Calculations on CH₃CH₂C on the Ni/Si-terminated NiSi(010) surface (b < a < c setting) with rev-vdW-DF2 yield a closest C(ads)–Si(surf) contact of 1.86 Å, a closest C(ads)–Ni(surf) contact of 2.14 Å, a largest C-C bond length inside the adsorbate of 1.54 Å and a length of the C–H bond in the adsorbed state of 1.10 Å.
With optB88-vdW, we obtain for CH3 adsorbed on bare C54-TiSi2(001) (coverage 0.64 per nm², intact) (remark: the thin slab distorts; the surface is metastable, as it has a lower form) a shortest bond length between an C atom of the adsorbate and an Si atom of the surface of 1.95 Å.